Relaxed structures from a DFT study of these cases:
- the reaction Ga(NMe2)* + Cl* + HNMe2(g) → Ga(NMe2)2* + HCl(g) at a top Ga atom (originally bonded to 3 N and 2 Cl) on GaN(0001), with three Cl for every four top Ga atoms
- a top Ga atom (originally bonded to 3 N and 2 Cl) carrying 1 NMe2 (the surface has 1 Cl fewer) on GaN(0001), with three Cl for every four top Ga atoms
- a top Ga atom (originally bonded to 3 N and 2 Cl) carrying 2 NMe2 (the surface has 2 Cl fewer) on GaN(0001), with three Cl for every four top Ga atoms

They can include metastable forms and reference structures, such as a clean host or a free molecule. Learned potentials proposed many of the starting structures, and made any amorphous part.

A slab (C4Cl7Ga48H21N50), relaxed in r2SCAN+rVV10 with the first 57 atoms held:
130
Lattice="11.0056 0 0 -5.5028 9.5311 0 0 0 32.5" pbc="T T F"
H 1.829 0.009 6
H -0.906 1.589 6
H 1.829 3.167 6
H 7.332 3.187 6
H 4.597 4.766 6
H 7.332 6.345 6
H 1.829 6.364 6
H -0.906 7.943 6
H 1.829 9.522 6
N 7.339 0.003 7.02
N 4.586 1.589 6.954
N 10.085 1.589 7.02
N 1.836 3.18 7.02
N 7.339 3.174 7.02
N -0.917 4.766 6.954
N 4.582 4.766 7.02
N -3.667 6.357 7.02
N 1.836 6.351 7.02
N -0.921 7.943 7.02
N 4.586 7.943 6.954
N -3.667 9.528 7.02
Ga 3.708 0.068 7.603
Ga 0.917 1.589 7.639
Ga 6.341 1.589 7.603
Ga 3.708 3.109 7.603
Ga -1.795 3.245 7.603
Ga 0.838 4.766 7.603
Ga 6.42 4.766 7.639
Ga -1.795 6.286 7.603
Ga 3.708 6.422 7.603
Ga 0.917 7.943 7.639
Ga 6.341 7.943 7.603
Ga 3.708 9.463 7.603
N 3.668 0 9.56
N 9.171 0 9.56
N 0.917 1.589 9.56
N 6.42 1.589 9.56
N -1.834 3.177 9.56
N 3.668 3.177 9.56
N 0.917 4.766 9.56
N 6.42 4.766 9.56
N -1.834 6.354 9.56
N 3.668 6.354 9.56
N -4.586 7.943 9.56
N 0.917 7.943 9.56
Ga 1.834 0 10.198
Ga 7.337 0 10.198
Ga -0.917 1.589 10.198
Ga 4.586 1.589 10.198
Ga 1.834 3.177 10.198
Ga 7.337 3.177 10.198
Ga -0.917 4.766 10.198
Ga 4.586 4.766 10.198
Ga -3.669 6.354 10.198
Ga 1.834 6.354 10.198
Ga -0.917 7.943 10.198
Ga 4.586 7.943 10.198
N 1.844 0.013 12.117
N 4.594 1.605 12.131
N 1.835 3.169 12.149
N 7.345 3.168 12.133
N -0.935 4.765 12.139
N 4.595 4.768 12.126
N 1.826 6.342 12.143
N 7.325 6.36 12.128
N -0.897 7.937 12.149
N 10.083 1.58 12.174
N 4.571 7.97 12.155
N 1.835 9.512 12.156
Ga 6.425 4.748 12.741
Ga 3.67 6.349 12.738
Ga -4.577 7.971 12.736
Ga 3.687 0.037 12.814
Ga 0.926 1.573 12.78
Ga 3.698 3.17 12.85
Ga 9.167 3.177 12.81
Ga 0.895 4.752 12.764
Ga -1.853 6.356 12.754
Ga 0.938 7.934 12.803
Ga 9.141 0.018 12.854
Ga 6.402 1.576 12.852
N 0.951 1.567 14.748
N 6.553 1.57 14.71
N 3.624 3.351 14.743
N 0.836 4.755 14.721
N 6.436 4.753 14.687
N -1.907 6.337 14.728
N 3.659 6.398 14.678
N -4.592 7.981 14.672
N -1.852 9.467 14.681
N -1.804 3.199 14.772
N 0.932 7.883 14.818
N 9.165 0.001 14.921
Ga -0.957 7.954 15.111
Ga 1.863 3.189 15.162
Ga 4.617 7.925 15.219
Ga 7.318 3.134 15.263
Ga 4.6 4.809 15.297
Ga 1.855 6.263 15.346
Ga 7.253 6.381 15.275
Ga 1.939 0.003 15.373
Ga -0.874 1.625 15.423
Ga -0.959 4.794 15.421
Ga 7.224 0.04 15.478
Cl 5.575 6.242 17.133
H -0.648 8.878 17.318
Cl 2.297 5.469 17.389
Cl -0.366 1.975 17.535
Cl -1.111 5.438 17.517
H 0.549 7.536 17.526
Cl -3.45 8.914 17.483
N 1.384 9.51 17.467
Cl 7.462 3.328 17.567
Cl 4.193 2.123 17.808
H 2.904 8.053 17.815
C 0.289 8.559 17.793
H 8.924 0.218 18.033
C 2.606 9.042 18.179
Ga 6.2 1.609 18.395
H 0.096 8.561 18.873
H 2.401 8.953 19.248
H 8.62 1.719 19.988
N 6.536 1.438 20.191
H 4.497 1.378 20.71
C 7.815 1.897 20.704
H 7.817 2.973 20.94
C 5.452 1.708 21.121
H 5.361 2.776 21.371
H 8.065 1.359 21.627
H 5.624 1.164 22.057

A slab (C4Cl7Ga48H21N50), relaxed in r2SCAN+rVV10 with the first 57 atoms held:
130
Lattice="11.0056 0 0 -5.5028 9.5311 0 0 0 32.5" pbc="T T F"
H 1.829 0.009 6
H -0.906 1.589 6
H 1.829 3.167 6
H 7.332 3.187 6
H 4.597 4.766 6
H 7.332 6.345 6
H 1.829 6.364 6
H -0.906 7.943 6
H 1.829 9.522 6
N 7.339 0.003 7.02
N 4.586 1.589 6.954
N 10.085 1.589 7.02
N 1.836 3.18 7.02
N 7.339 3.174 7.02
N -0.917 4.766 6.954
N 4.582 4.766 7.02
N -3.667 6.357 7.02
N 1.836 6.351 7.02
N -0.921 7.943 7.02
N 4.586 7.943 6.954
N -3.667 9.528 7.02
Ga 3.708 0.068 7.603
Ga 0.917 1.589 7.639
Ga 6.341 1.589 7.603
Ga 3.708 3.109 7.603
Ga -1.795 3.245 7.603
Ga 0.838 4.766 7.603
Ga 6.42 4.766 7.639
Ga -1.795 6.286 7.603
Ga 3.708 6.422 7.603
Ga 0.917 7.943 7.639
Ga 6.341 7.943 7.603
Ga 3.708 9.463 7.603
N 3.668 0 9.56
N 9.171 0 9.56
N 0.917 1.589 9.56
N 6.42 1.589 9.56
N -1.834 3.177 9.56
N 3.668 3.177 9.56
N 0.917 4.766 9.56
N 6.42 4.766 9.56
N -1.834 6.354 9.56
N 3.668 6.354 9.56
N -4.586 7.943 9.56
N 0.917 7.943 9.56
Ga 1.834 0 10.198
Ga 7.337 0 10.198
Ga -0.917 1.589 10.198
Ga 4.586 1.589 10.198
Ga 1.834 3.177 10.198
Ga 7.337 3.177 10.198
Ga -0.917 4.766 10.198
Ga 4.586 4.766 10.198
Ga -3.669 6.354 10.198
Ga 1.834 6.354 10.198
Ga -0.917 7.943 10.198
Ga 4.586 7.943 10.198
N 1.838 0.017 12.122
N 4.604 1.601 12.123
N 1.841 3.163 12.137
N -0.943 4.747 12.128
N 4.609 4.77 12.137
N 1.819 6.342 12.134
N 7.328 6.365 12.135
N -0.893 7.937 12.142
N 4.562 7.967 12.139
N 10.086 1.575 12.186
N 7.333 3.185 12.16
N 1.837 9.519 12.162
Ga 0.892 4.74 12.731
Ga -1.839 6.349 12.738
Ga 3.664 6.354 12.722
Ga -4.599 7.969 12.727
Ga 3.692 0.037 12.789
Ga 0.93 1.585 12.797
Ga 3.698 3.16 12.832
Ga 9.16 3.164 12.821
Ga 6.433 4.777 12.791
Ga 0.939 7.936 12.798
Ga 9.145 0.003 12.872
Ga 6.402 1.579 12.871
N 3.636 6.394 14.649
N 6.371 7.986 14.648
N 6.551 1.576 14.736
N 3.649 3.31 14.713
N 0.827 4.732 14.657
N -1.858 6.323 14.69
N -1.839 9.47 14.656
N 0.969 1.586 14.792
N -1.817 3.172 14.796
N 6.446 4.836 14.816
N 0.935 7.875 14.824
N 3.661 9.506 14.916
Ga -0.955 7.951 15.118
Ga 1.899 3.224 15.241
Ga 4.563 4.809 15.231
Ga 7.301 3.148 15.303
Ga 1.842 6.223 15.279
Ga -3.663 6.487 15.321
Ga 4.597 7.893 15.34
Ga -3.568 9.501 15.266
Ga -0.88 1.591 15.432
Ga -0.948 4.771 15.382
Ga 7.239 0.032 15.483
Cl 2.296 4.946 17.215
Cl -3.061 8.053 17.18
Cl 5.054 6.737 17.278
H -0.636 8.752 17.262
Cl -1.028 5.21 17.525
H 0.586 7.438 17.481
N 1.364 9.434 17.481
Cl -0.373 1.677 17.579
Cl 7.279 3.323 17.615
Cl 4.031 1.771 17.835
C 0.291 8.452 17.757
H 2.794 7.93 17.915
H 8.91 0.061 18.069
C 2.549 8.946 18.235
Ga 6.103 1.501 18.399
H 0.06 8.427 18.83
H 2.321 8.915 19.303
H 8.523 1.671 19.956
N 6.443 1.387 20.197
H 4.41 1.355 20.735
C 7.731 1.849 20.686
H 7.734 2.925 20.918
C 5.372 1.673 21.136
H 5.3 2.743 21.385
H 7.998 1.314 21.606
H 5.545 1.129 22.073

A slab (C4Cl7Ga48H21N50), relaxed in r2SCAN+rVV10 with the first 57 atoms held:
130
Lattice="11.0056 0 0 -5.5028 9.5311 0 0 0 32.5" pbc="T T F"
H 1.829 0.009 6
H -0.906 1.589 6
H 1.829 3.167 6
H 7.332 3.187 6
H 4.597 4.766 6
H 7.332 6.345 6
H 1.829 6.364 6
H -0.906 7.943 6
H 1.829 9.522 6
N 7.339 0.003 7.02
N 4.586 1.589 6.954
N 10.085 1.589 7.02
N 1.836 3.18 7.02
N 7.339 3.174 7.02
N -0.917 4.766 6.954
N 4.582 4.766 7.02
N -3.667 6.357 7.02
N 1.836 6.351 7.02
N -0.921 7.943 7.02
N 4.586 7.943 6.954
N -3.667 9.528 7.02
Ga 3.708 0.068 7.603
Ga 0.917 1.589 7.639
Ga 6.341 1.589 7.603
Ga 3.708 3.109 7.603
Ga -1.795 3.245 7.603
Ga 0.838 4.766 7.603
Ga 6.42 4.766 7.639
Ga -1.795 6.286 7.603
Ga 3.708 6.422 7.603
Ga 0.917 7.943 7.639
Ga 6.341 7.943 7.603
Ga 3.708 9.463 7.603
N 3.668 0 9.56
N 9.171 0 9.56
N 0.917 1.589 9.56
N 6.42 1.589 9.56
N -1.834 3.177 9.56
N 3.668 3.177 9.56
N 0.917 4.766 9.56
N 6.42 4.766 9.56
N -1.834 6.354 9.56
N 3.668 6.354 9.56
N -4.586 7.943 9.56
N 0.917 7.943 9.56
Ga 1.834 0 10.198
Ga 7.337 0 10.198
Ga -0.917 1.589 10.198
Ga 4.586 1.589 10.198
Ga 1.834 3.177 10.198
Ga 7.337 3.177 10.198
Ga -0.917 4.766 10.198
Ga 4.586 4.766 10.198
Ga -3.669 6.354 10.198
Ga 1.834 6.354 10.198
Ga -0.917 7.943 10.198
Ga 4.586 7.943 10.198
N 1.844 0.012 12.116
N 4.592 1.606 12.13
N 1.835 3.169 12.148
N 7.345 3.167 12.132
N -0.934 4.765 12.139
N 4.596 4.768 12.125
N 1.827 6.341 12.145
N 7.325 6.36 12.128
N -0.896 7.936 12.15
N 10.083 1.58 12.173
N 4.571 7.97 12.157
N 1.835 9.513 12.154
Ga 6.426 4.748 12.74
Ga 3.671 6.347 12.74
Ga -4.577 7.97 12.738
Ga 3.686 0.038 12.813
Ga 0.927 1.573 12.779
Ga 6.4 1.575 12.85
Ga 3.698 3.172 12.849
Ga 9.168 3.177 12.809
Ga 0.895 4.752 12.767
Ga -1.853 6.356 12.755
Ga 0.938 7.934 12.802
Ga 9.14 0.019 12.852
N 0.952 1.565 14.745
N 6.547 1.57 14.707
N 3.622 3.357 14.741
N 0.837 4.755 14.727
N 6.439 4.75 14.684
N -1.908 6.337 14.73
N 3.662 6.397 14.682
N -4.593 7.979 14.676
N -1.853 9.467 14.679
N -1.803 3.198 14.771
N 0.933 7.885 14.817
N 9.159 0.005 14.921
Ga -0.957 7.954 15.107
Ga 1.864 3.185 15.164
Ga 4.613 7.931 15.207
Ga 7.317 3.131 15.257
Ga 4.606 4.807 15.304
Ga 1.857 6.264 15.348
Ga 7.251 6.378 15.283
Ga 1.939 0.002 15.374
Ga -0.873 1.626 15.427
Ga -0.959 4.793 15.422
Ga 7.219 0.044 15.48
Cl 5.596 6.207 17.14
H -0.671 8.899 17.267
Cl 2.289 5.509 17.402
Cl -0.356 1.965 17.533
Cl -1.121 5.427 17.521
H 0.513 7.539 17.464
Cl -3.439 8.903 17.481
N 1.355 9.511 17.483
Cl 7.48 3.296 17.562
Cl 4.195 2.172 17.787
H 2.919 8.09 17.793
C 0.252 8.555 17.754
H 8.872 0.263 18.097
C 2.58 9.05 18.195
Ga 6.202 1.616 18.406
H 0.015 8.514 18.822
H 2.379 8.908 19.259
N 6.613 1.632 20.209
H 7.005 3.707 20.219
H 0.651 9.155 20.688
C 6.511 2.949 20.828
H 5.471 3.27 21
C 5.982 0.635 21.062
H 4.895 0.775 21.18
H 7.016 2.929 21.801
H 6.428 0.683 22.062

A slab (C4Cl7Ga48H21N50), relaxed in r2SCAN+rVV10 with the first 57 atoms held:
130
Lattice="11.0056 0 0 -5.5028 9.5311 0 0 0 32.5" pbc="T T F"
H 1.829 0.009 6
H -0.906 1.589 6
H 1.829 3.167 6
H 7.332 3.187 6
H 4.597 4.766 6
H 7.332 6.345 6
H 1.829 6.364 6
H -0.906 7.943 6
H 1.829 9.522 6
N 7.339 0.003 7.02
N 4.586 1.589 6.954
N 10.085 1.589 7.02
N 1.836 3.18 7.02
N 7.339 3.174 7.02
N -0.917 4.766 6.954
N 4.582 4.766 7.02
N -3.667 6.357 7.02
N 1.836 6.351 7.02
N -0.921 7.943 7.02
N 4.586 7.943 6.954
N -3.667 9.528 7.02
Ga 3.708 0.068 7.603
Ga 0.917 1.589 7.639
Ga 6.341 1.589 7.603
Ga 3.708 3.109 7.603
Ga -1.795 3.245 7.603
Ga 0.838 4.766 7.603
Ga 6.42 4.766 7.639
Ga -1.795 6.286 7.603
Ga 3.708 6.422 7.603
Ga 0.917 7.943 7.639
Ga 6.341 7.943 7.603
Ga 3.708 9.463 7.603
N 3.668 0 9.56
N 9.171 0 9.56
N 0.917 1.589 9.56
N 6.42 1.589 9.56
N -1.834 3.177 9.56
N 3.668 3.177 9.56
N 0.917 4.766 9.56
N 6.42 4.766 9.56
N -1.834 6.354 9.56
N 3.668 6.354 9.56
N -4.586 7.943 9.56
N 0.917 7.943 9.56
Ga 1.834 0 10.198
Ga 7.337 0 10.198
Ga -0.917 1.589 10.198
Ga 4.586 1.589 10.198
Ga 1.834 3.177 10.198
Ga 7.337 3.177 10.198
Ga -0.917 4.766 10.198
Ga 4.586 4.766 10.198
Ga -3.669 6.354 10.198
Ga 1.834 6.354 10.198
Ga -0.917 7.943 10.198
Ga 4.586 7.943 10.198
N 1.826 0.008 12.138
N 4.581 1.595 12.126
N 10.077 1.59 12.142
N 1.833 3.182 12.138
N 7.354 3.195 12.144
N 4.612 4.769 12.148
N 7.335 6.348 12.144
N -0.928 7.938 12.142
N 4.574 7.938 12.136
N 1.807 9.527 12.123
N -0.898 4.755 12.158
N 1.852 6.345 12.156
Ga 0.911 1.606 12.748
Ga 0.911 7.928 12.731
Ga 6.411 7.937 12.748
Ga 3.64 9.529 12.727
Ga 3.676 0.037 12.816
Ga 6.395 1.619 12.818
Ga -1.83 3.178 12.83
Ga 3.685 3.168 12.841
Ga 0.938 4.763 12.829
Ga 6.435 4.757 12.825
Ga -1.838 6.331 12.769
Ga 3.691 6.339 12.812
N 0.899 1.596 14.713
N 6.516 1.632 14.682
N 3.633 3.271 14.705
N -1.841 6.291 14.731
N 0.878 7.922 14.709
N 6.365 7.926 14.699
N -1.916 9.44 14.725
N 3.605 9.512 14.675
N -1.76 3.171 14.808
N 0.95 4.796 14.806
N 6.469 4.766 14.809
N 3.716 6.381 14.796
Ga 7.241 0.038 15.136
Ga -0.977 7.932 15.118
Ga -3.689 9.517 15.152
Ga 10.077 1.52 15.324
Ga 1.908 3.159 15.313
Ga 4.606 4.697 15.322
Ga 4.567 8.008 15.334
Ga 7.35 3.118 15.419
Ga -0.876 4.765 15.45
Ga -3.663 6.38 15.393
Ga 1.871 6.39 15.41
H 4.496 1.124 16.662
Cl 10.597 0.096 17.196
H 6.019 0.503 17.322
Cl 2.231 7.331 17.407
C 4.932 0.619 17.525
Cl -3.551 7.017 17.487
Cl 1.868 2.722 17.564
Cl 7.687 2.77 17.558
Cl 4.723 4.764 17.636
Cl -0.652 5.135 17.577
H -0.987 9.119 17.582
N 4.72 1.332 18.742
Ga 3.897 2.941 18.866
H 6.561 0.827 19.649
C 5.484 0.82 19.865
H 3.57 5.697 19.965
H -0.312 9.316 20.089
H 1.887 5.176 20.163
N 3.363 3.659 20.451
C 2.915 5.038 20.533
H 5.313 1.424 20.757
H 1.464 2.834 20.984
H 2.848 1.737 21.154
C 2.529 2.777 21.256
H 2.939 5.364 21.58
H 2.615 3.051 22.315

A slab (C4Cl7Ga48H21N50), relaxed in r2SCAN+rVV10 with the first 57 atoms held:
130
Lattice="11.0056 0 0 -5.5028 9.5311 0 0 0 32.5" pbc="T T F"
H 1.829 0.009 6
H -0.906 1.589 6
H 1.829 3.167 6
H 7.332 3.187 6
H 4.597 4.766 6
H 7.332 6.345 6
H 1.829 6.364 6
H -0.906 7.943 6
H 1.829 9.522 6
N 7.339 0.003 7.02
N 4.586 1.589 6.954
N 10.085 1.589 7.02
N 1.836 3.18 7.02
N 7.339 3.174 7.02
N -0.917 4.766 6.954
N 4.582 4.766 7.02
N -3.667 6.357 7.02
N 1.836 6.351 7.02
N -0.921 7.943 7.02
N 4.586 7.943 6.954
N -3.667 9.528 7.02
Ga 3.708 0.068 7.603
Ga 0.917 1.589 7.639
Ga 6.341 1.589 7.603
Ga 3.708 3.109 7.603
Ga -1.795 3.245 7.603
Ga 0.838 4.766 7.603
Ga 6.42 4.766 7.639
Ga -1.795 6.286 7.603
Ga 3.708 6.422 7.603
Ga 0.917 7.943 7.639
Ga 6.341 7.943 7.603
Ga 3.708 9.463 7.603
N 3.668 0 9.56
N 9.171 0 9.56
N 0.917 1.589 9.56
N 6.42 1.589 9.56
N -1.834 3.177 9.56
N 3.668 3.177 9.56
N 0.917 4.766 9.56
N 6.42 4.766 9.56
N -1.834 6.354 9.56
N 3.668 6.354 9.56
N -4.586 7.943 9.56
N 0.917 7.943 9.56
Ga 1.834 0 10.198
Ga 7.337 0 10.198
Ga -0.917 1.589 10.198
Ga 4.586 1.589 10.198
Ga 1.834 3.177 10.198
Ga 7.337 3.177 10.198
Ga -0.917 4.766 10.198
Ga 4.586 4.766 10.198
Ga -3.669 6.354 10.198
Ga 1.834 6.354 10.198
Ga -0.917 7.943 10.198
Ga 4.586 7.943 10.198
N 1.819 0.013 12.141
N 4.575 1.607 12.126
N 10.081 1.579 12.148
N 7.334 3.197 12.141
N -0.896 4.787 12.135
N -3.657 6.355 12.149
N 4.557 7.935 12.135
N -0.9 7.96 12.117
N 1.811 9.525 12.118
N 1.826 3.151 12.165
N 4.612 4.76 12.165
N 1.855 6.318 12.162
Ga -1.825 3.199 12.725
Ga 0.928 7.924 12.743
Ga 6.397 7.945 12.725
Ga 3.685 0.032 12.81
Ga 0.9 1.581 12.811
Ga 6.384 1.59 12.81
Ga 0.926 4.731 12.817
Ga 6.434 4.777 12.811
Ga 3.694 6.329 12.817
Ga -1.805 6.389 12.765
Ga 3.624 9.524 12.765
Ga 3.678 3.16 12.891
N 6.504 1.614 14.679
N -1.77 3.236 14.653
N -1.773 6.41 14.706
N 0.949 7.886 14.683
N 6.337 7.916 14.654
N -1.898 9.471 14.679
N 3.59 9.507 14.707
N 3.589 3.315 14.758
N 0.894 4.727 14.819
N 3.714 6.355 14.82
N 0.842 1.533 14.865
N 6.505 4.803 14.866
Ga 7.401 3.116 15.189
Ga -3.648 9.445 15.188
Ga 7.209 0.036 15.319
Ga 9.953 1.575 15.302
Ga 1.859 6.311 15.265
Ga -3.588 6.464 15.302
Ga -0.885 8.07 15.318
Ga 1.869 3.111 15.412
Ga 4.625 4.703 15.413
Ga -0.942 4.814 15.352
Ga 4.557 7.989 15.352
H 3.55 1.433 16.803
H 5.25 2.412 16.808
Cl 8.598 1.821 17.212
Cl -3.121 7.759 17.212
Cl 0.28 9.051 17.254
N 2.035 2.814 17.43
N 4.798 4.413 17.433
H 2.086 0.72 17.537
H 6.593 3.334 17.541
Cl -1.439 5.014 17.497
Cl 4.636 8.525 17.496
C 2.798 1.549 17.582
C 5.521 3.124 17.586
Cl 1.941 6.17 17.667
H 0.212 1.82 17.846
H 6.56 5.51 17.85
C 0.806 2.644 18.246
Ga 3.037 4.268 18.203
C 5.551 5.397 18.25
H 0.21 3.549 18.251
H 5.056 6.362 18.257
H 3.266 1.476 18.57
H 5.353 2.683 18.574
H 1.079 2.384 19.272
H 5.643 5.03 19.275
Cl 3.129 4.105 20.336

A slab (C4Cl7Ga48H21N50), relaxed in r2SCAN+rVV10 with the first 57 atoms held:
130
Lattice="11.0056 0 0 -5.5028 9.5311 0 0 0 32.5" pbc="T T F"
H 1.829 0.009 6
H -0.906 1.589 6
H 1.829 3.167 6
H 7.332 3.187 6
H 4.597 4.766 6
H 7.332 6.345 6
H 1.829 6.364 6
H -0.906 7.943 6
H 1.829 9.522 6
N 7.339 0.003 7.02
N 4.586 1.589 6.954
N 10.085 1.589 7.02
N 1.836 3.18 7.02
N 7.339 3.174 7.02
N -0.917 4.766 6.954
N 4.582 4.766 7.02
N -3.667 6.357 7.02
N 1.836 6.351 7.02
N -0.921 7.943 7.02
N 4.586 7.943 6.954
N -3.667 9.528 7.02
Ga 3.708 0.068 7.603
Ga 0.917 1.589 7.639
Ga 6.341 1.589 7.603
Ga 3.708 3.109 7.603
Ga -1.795 3.245 7.603
Ga 0.838 4.766 7.603
Ga 6.42 4.766 7.639
Ga -1.795 6.286 7.603
Ga 3.708 6.422 7.603
Ga 0.917 7.943 7.639
Ga 6.341 7.943 7.603
Ga 3.708 9.463 7.603
N 3.668 0 9.56
N 9.171 0 9.56
N 0.917 1.589 9.56
N 6.42 1.589 9.56
N -1.834 3.177 9.56
N 3.668 3.177 9.56
N 0.917 4.766 9.56
N 6.42 4.766 9.56
N -1.834 6.354 9.56
N 3.668 6.354 9.56
N -4.586 7.943 9.56
N 0.917 7.943 9.56
Ga 1.834 0 10.198
Ga 7.337 0 10.198
Ga -0.917 1.589 10.198
Ga 4.586 1.589 10.198
Ga 1.834 3.177 10.198
Ga 7.337 3.177 10.198
Ga -0.917 4.766 10.198
Ga 4.586 4.766 10.198
Ga -3.669 6.354 10.198
Ga 1.834 6.354 10.198
Ga -0.917 7.943 10.198
Ga 4.586 7.943 10.198
N 1.815 0.012 12.146
N 4.577 1.597 12.122
N 7.336 3.192 12.137
N -0.899 4.785 12.14
N 4.559 7.942 12.135
N -0.904 7.956 12.121
N 1.815 9.528 12.122
N 10.079 1.58 12.155
N 1.823 3.15 12.157
N 4.619 4.765 12.16
N 1.847 6.32 12.155
N -3.651 6.36 12.151
Ga -1.829 3.199 12.738
Ga 0.925 7.929 12.743
Ga 6.395 7.943 12.737
Ga 3.682 0.026 12.815
Ga 0.897 1.584 12.812
Ga 6.385 1.592 12.818
Ga 3.678 3.154 12.85
Ga 0.926 4.729 12.815
Ga 6.452 4.775 12.799
Ga 3.685 6.34 12.791
Ga -1.803 6.386 12.786
Ga 3.625 9.525 12.783
N 6.497 1.613 14.685
N -1.782 3.236 14.669
N 3.605 3.298 14.713
N -1.773 6.396 14.739
N 0.945 7.891 14.679
N 6.331 7.911 14.67
N -1.912 9.453 14.685
N 3.594 9.503 14.737
N 0.909 4.715 14.806
N 6.515 4.8 14.849
N 3.7 6.36 14.781
N 0.842 1.545 14.879
Ga 7.389 3.104 15.242
Ga -3.662 9.448 15.174
Ga 7.199 0.037 15.332
Ga 9.945 1.582 15.312
Ga 4.626 4.714 15.256
Ga 1.849 6.313 15.257
Ga -3.593 6.462 15.344
Ga -0.885 8.065 15.336
Ga 1.903 3.113 15.414
Ga -0.923 4.8 15.37
Ga 4.55 7.971 15.384
H 4.087 1.99 16.799
Cl 8.498 1.85 17.222
Cl 0.221 9.05 17.249
H 2.891 0.81 17.348
Cl -3.181 7.642 17.282
N 2.206 2.822 17.405
C 3.299 1.808 17.527
Cl -1.247 4.908 17.547
Cl 4.981 4.664 17.64
Cl 1.836 6.249 17.613
Cl 4.567 8.306 17.552
H 0.716 1.339 17.729
H 0.202 3 18.115
C 1.032 2.297 18.155
Ga 2.86 4.374 18.377
H 3.703 1.795 18.546
H 1.307 2.114 19.198
N 2.769 4.266 20.198
H 0.663 4.425 20.185
H 4.847 4.303 20.539
C 1.52 4.717 20.796
H 1.477 5.808 20.928
C 3.923 4.665 20.989
H 4.004 5.755 21.113
H 1.398 4.256 21.783
H 3.846 4.222 21.989
